First-principles data

AuAgPd2 in Imma, orthorhombic, 197Au Mössbauer spectroscopy; r²SCAN; quadrupolar splitting for Au: 0.63 mm/s; electric field gradient (EFG) Vzz at gold nuclei: 5.93 ×10²¹ V/m²; EFG asymmetry parameter η at the Au site: 0.23
Al9Ti2Y3 in Immm, orthorhombic; r²SCAN; paramagnetic Curie temperature θp: -197 K
MnCr3P6Te2O24 in P1; r²SCAN+U; Nv at room temperature: 9e+20 cm⁻³; spacing between the uppermost valence band and the next one of like spin: 0.01 eV; splitting between the highest spin-up and highest spin-down valence states: 0.51 eV
niobium phosphide (001) grown on LiPd (0001); r²SCAN+rVV10 (remark: the work of separation and contact potential missed their lab checks); work of separation: 2.72 J m⁻²; minimum atom–atom distance between film and substrate: 2.33 angstrom; contact potential difference Φ(NbP) − Φ(LiPd): -0.64 eV
MnInGaO4 in Imma; r²SCAN+U; Ga rms displacement from equilibrium along a, ⟨u_a²⟩^(1/2), at 298 K: 0.064 angstrom; RMS atomic displacement (Ga, b axis, 298 K): 0.064 angstrom; u_rms of Ga along c at 298 K: 0.064 angstrom; O rms displacement from equilibrium along a, ⟨u_a²⟩^(1/2), at 298 K: 0.076 angstrom; RMS atomic displacement (O, b axis, 298 K): 0.073 angstrom; u_rms of O along c at 298 K: 0.075 angstrom
Pt3Ca2O8 in R-3m, rhombohedral, Ca(i), in equilibrium with the phases into which the crystal would decompose; r²SCAN with HSE06 band edges (remark: further charges may be stable); defect formation energy at the valence band maximum (q = +2): 1.12 eV
glassy SiN1.333, C(i); HSE (remark: this method missed its lab check in oxides; a learned potential made the glass); trap level σ over sites (vertical transition +2 → +1, energies from Ev): 0.58 eV; trap level σ over sites (vertical transition +1 → 0, energies from Ev): 0.78 eV; trap level σ over sites (vertical transition 0 → +1, energies from Ev): 0.38 eV; trap level σ over sites (vertical transition -1 → -2, energies from Ev): 0.81 eV; trap level σ over sites (vertical transition -2 → -1, energies from Ev): 0.23 eV
FeRh2Ir2 in Immm, 193Ir Mössbauer spectrum; r²SCAN; quadrupolar splitting for Ir: -0.82 mm/s; electric field gradient (EFG) Vzz at iridium nuclei: -4.97 ×10²¹ V/m²; EFG asymmetry parameter η at the Ir site: 0.68
CaGa2As2O7 in R32; r²SCAN; u_rms of O along c at 298 K: 0.129 angstrom; O RMS displacement ⊥ c at 298 K: 0.130 angstrom
ZnKFr2F6 in Fm-3m, cubic; HSE; theoretical bandgap energy: 0.95 eV
YGdRb2S4 in P-3m1, trigonal; r²SCAN with spin–orbit coupling; μ_orb of Gd (spins ∥ [0.06 0.12 1]): 0.018 Bohr magnetons; Gd orbital moment for magnetization along the a axis: 0.017 Bohr magnetons
sodium octahydrotriborate in Pmn21, orthorhombic, p-type conduction; HSE06 with spin–orbit coupling; thermoelectric power (TEP) at 600 K with doping of 1e+18 per cubic centimetre: 757 μV/K; thermoelectric power (TEP) at 600 K with doping of 1e+19 per cubic centimetre: 559 μV/K; thermoelectric power (TEP) at 600 K with doping of 1e+20 per cubic centimetre: 361 μV/K; thermoelectric power (TEP) at 600 K with doping of 1e+21 per cubic centimetre: 171 μV/K
Y3Mg3IrPdCu in P-6; r²SCAN; chroma in the CIE L*a*b* colour space: 4
ZnRhBa2 in P63/mmc, hexagonal; r²SCAN+rVV10; plasma frequency: 1.89 eV; root-mean-square Fermi velocity: 3.46 ×10⁵ m/s; ρλ: 53.0 ×10⁻¹⁶ Ω m²; ωp,min: 0.93 eV; Drude plasma energy (maximum over directions): 2.22 eV; figure of merit ρλ along the optimal transport axis: 39.5 ×10⁻¹⁶ Ω m²
orthorhombic YF3 in Pnma, Ti on Y's site; r²SCAN with HSE06 band edges (remark: further charges may be stable); (−3/−1) thermodynamic transition level above the valence band edge: 9.79 eV; (−3/−1) thermodynamic transition level below the conduction band edge: 0.47 eV
ZnAu4Sc2Y in R-3m, rhombohedral; r²SCAN; stiffness coefficient c44: 3.7 GPa; stiffness coefficient c14: -1.8 GPa
La3AuC in C2/m; r²SCAN; formation energy from the elements: -0.46 eV atom⁻¹
Bi2GeO5 in Cmc21, Sn on Bi's site, in the growth that favours it most; r²SCAN with HSE06 band edges; defect formation energy at the valence band maximum (q = +1): -0.48 eV
a-Ba0.8La0.2O1.1/silicon stack; r²SCAN (remark: a learned potential made the glass; this method failed its lab check); insulator density: 5.394 g/cc; electronic dielectric constant of the gate insulator: 3.766
indium arsenide (100)/aluminum antimonide (100) interface, fit 2; r²SCAN+rVV10 with HSE06 band edges; valence band discontinuity ΔEv (positive if higher in InAs): -0.11 eV [experimental value: the interface of AlSb with InAs: valence band offset 0.18 eV (AlSb's edge is the higher, (001) face)]
WO2F in C2/c, monoclinic; r²SCAN+U shifted to the HSE06 gap; direct-transition absorption coefficient α(589 nm): 35 per μm
AuPt5Fe4 in P4/mmm, tetragonal, 197Au Mössbauer spectroscopy; r²SCAN; quadrupolar splitting for Au: 0.24 mm/s; electric field gradient (EFG) Vzz at gold nuclei: 2.24 ×10²¹ V/m²; EFG asymmetry parameter η at the Au site: 0.00
thallium (0001) in contact with Sr-ended SrVO3 (001) (cubic perovskite type); r²SCAN+rVV10; interfacial distance: 3.20 angstrom
Zn3AuPdRhZr3 in P-6, hexagonal; r²SCAN; Au NQCC (absolute value): 247 MHz; highest zero-field quadrupole resonance frequency of the Au nuclei: 123 MHz; electric field gradient (EFG) Vzz at zinc nuclei: 2.56 ×10²¹ V/m²
Pd8AuSn6 in R-3; r²SCAN; electric field gradient (EFG) Vzz at gold nuclei: 17.6 ×10²¹ V/m²; EFG asymmetry parameter η at the Au site: 0.00; Au NQCC (absolute value): 232 MHz; highest zero-field quadrupole resonance frequency of the Au nuclei: 116 MHz
ferric sulfate in R-3, rhombohedral, at 300 K; r²SCAN+U; lattice thermal conductivity along the a axis within a single 100 nm grain: 1.6 W/m·K; κL along b in a single 100 nm grain: 1.6 W/m·K; lattice thermal conductivity along the c axis within a single 100 nm grain: 1.6 W/m·K
NiPd5 in P-62m; r²SCAN with spin–orbit coupling; magneto-crystalline anisotropy energy density K_MCA: -0.99 MJ/m³; magnetic anisotropy ΔE: -0.54 meV per magnetic atom
AuCuPd in Cmcm, orthorhombic, 197Au Mössbauer spectroscopy; r²SCAN; quadrupolar splitting for Au: -0.29 mm/s; electric field gradient (EFG) Vzz at gold nuclei: -2.68 ×10²¹ V/m²; EFG asymmetry parameter η at the Au site: 0.32
NbVMn4 in F-43m; r²SCAN; paramagnetic Curie temperature θp: -2160 K
zircon-type ZrSiO4 in I41/amd, tetragonal, O-vacancy-assisted migration of O-site Cl, q = +1; r²SCAN (remark: only the highest hops were relaxed with spin polarisation); Em (along [1 0 0] and possibly other directions): 4.09 eV
Sn2Ag3Ge3P6 in I-43m, cubic, H(i); HSE; (−1/+1) thermodynamic transition level above the valence band edge: 0.23 eV; (−1/+1) thermodynamic transition level below the conduction band edge: 0.27 eV
CaSO4·2H2O in C2/c, monoclinic, p-type conduction; HSE06 with spin–orbit coupling (remark: The holes are so heavy that they may hop rather than move in bands, which the calculation assumes); thermoelectric power (TEP) at 900 K with doping of 1e+18 per cubic centimetre: 910 μV/K; thermoelectric power (TEP) at 900 K with doping of 1e+19 per cubic centimetre: 711 μV/K; thermoelectric power (TEP) at 900 K with doping of 1e+20 per cubic centimetre: 513 μV/K; thermoelectric power (TEP) at 900 K with doping of 1e+21 per cubic centimetre: 315 μV/K